crystal	space group	theory	result
Al<sub>3</sub>Co<sub>2</sub>Rh	No. 123	r²SCAN	states at the Fermi level 0.21 per eV per atom
Au<sub>4</sub>BaGaIn<sub>2</sub>	No. 166	r²SCAN	shear modulus 10.0 GPa; Young's modulus 28.5 GPa; Poisson ratio 0.42; density 10.9 g/cm³; hydrostatic bulk modulus 59.8 GPa; universal anisotropy index 1.9
AuO<sub>2</sub>Zn	No. 166	r²SCAN	interband ε2 (0.5 eV) 5.7; interband ε2 (0.75 eV) 3.0; interband ε2 (1 eV) 4.1; interband ε2 (1.25 eV) 6.3; interband ε2 (1.5 eV) 3.1; interband ε2 (2 eV) 1.2
BaCdO<sub>2</sub>	No. 62	r²SCAN	elastic constant (C11) 161 GPa; elastic constant (C12) 63.0 GPa; elastic constant (C13) 53.3 GPa; elastic constant (C22) 148 GPa; elastic constant (C23) 70.0 GPa; elastic constant (C33) 158 GPa
Ba<sub>2</sub>CuSb<sub>3</sub>	No. 69	r2SCAN+rVV10	states at Fermi level with spin-orbit coupling 0.31 per eV per atom
C<sub>2</sub>Nb<sub>4</sub>SnTe	No. 187	r²SCAN	resistivity times mean free path along worst axis 28.9 ×10⁻¹⁶ Ω m²
PbRaSe2	Pmm2	r2SCAN+rVV10	distance to the next valence band 0.24 eV
Ir<sub>2</sub>MgSi<sub>2</sub>	No. 129	r²SCAN	width of hyperbolic range 0.00 eV; mean interband ε2 from 800 to 2500 nm 28